| Formula | Space group | Method | Remark | Result |
|---|---|---|---|---|
| layered LiRhO2 | #166 | DFT (PBEsol) | - | second-order elastic constant C44 35.55 GPa; highest phonon frequency at q = 0 for the cell used in the calculation 544.2 cm⁻¹; isotropic Poisson ratio (VRH) 0.327; longitudinal sound velocity v_l (polycrystalline) 5.632 km/s; transverse elastic wave velocity in the polycrystal 2.855 km/s; elastic Debye temperature θ_D 452.9 K |
| RuB2-type osmium diboride | - | r2SCAN+rVV10 | doubtful: it includes the strain energy of another functional's geometry | formation energy from the elements -0.22 eV atom⁻¹ |